DFT results

* zincblende gallium(III) nitride(110) surface (No. 216), 4.8 Å thick: HSE06@PBE E_vac − E_VBM 6.45 eV [observed: GaN (P63mc): ionisation energy 7.5 eV (p-type; sum of electron affinity and band gap)]
* LiNa2Te3(100) surface (No. 63), 21.1 Å thick: PBE theoretical bandgap 0.00 eV
* FeMnO6Sb2 (No. 146): PBEsol (remark: not the ground state) formation enthalpy -1.36 eV atom⁻¹
* HfNbS4, neutral Va_S (next to 2 Hf and 1 Nb) in a sheet, in-plane strain εxx = εyy = +1%, 36 atoms per cell, elemental reference states: LDA (remark: doubtful: it includes the strain energy of another functional's geometry) ΔEf 2.69 eV
* Fe2NiRu(110) surface (No. 123), 6.3 Å thick: r2SCAN density of electronic states g(E) within roughly 0.2 eV on either side of the Fermi level 0.639 states/eV per atom, spin polarization around the Fermi energy -43.12 %, maximum local spin moment 3.304 μ_B
* Mo4ReS10 (No. 8), isolated sheet, layer count 1: vdW-DF-cx theoretical bandgap 0.00 eV
* bct tin(100) surface (No. 139), 10.9 Å thick: PBE+SOC (remark: doubtful) density of electronic states g(E) within roughly 0.2 eV on either side of the Fermi level 0.496 states/eV per atom
* Al4S3Se (No. 156): PBE+D3(BJ) unit cell dimension a 3.588 Å, unit cell dimension c 15.89 Å